DFT results

At the DFT-HSE06 level, Cs4K2Rb2SeS3 [Fmm2] shows an average distance between Se and its 8 nearest neighbours of 3.510 Å.